Simulation summary

## the gas-phase dissociation Ru(NH2)(hfac)(CO)2 → Ru(hfac)(CO)2 + NH2, hfac: hexafluoroacetylacetonato
PBE0-D3(BJ)//ωB97X-D3(BJ) results
remark: not checked against measurements
bond dissociation energy at 0 K: 2.12 eV

## reaction FeBr2(CO)2(g) → FeBr(CO)2(g) + Br(g)
CCSD(T)//ωB97X-D3(BJ) results
remark: not checked against measurements; a ground state's spin is unsure
bond dissociation energy at 0 K: 2.88 eV

## gas-phase dissociation Ni(dmae)2 → Ni(dmae) + dmae, dmae: 2-dimethylaminoethoxo
r2SCAN-D4//ωB97X-D3(BJ) results
remark: not checked against measurements; the double hybrid and the other functionals disagree
bond dissociation energy at 0 K: 4.45 eV

## gas-phase dissociation TeH(NEt2) → TeH + NEt2
r2SCAN-D4//ωB97X-D3(BJ) results
remark: not checked against measurements
bond dissociation energy at 0 K: 1.40 eV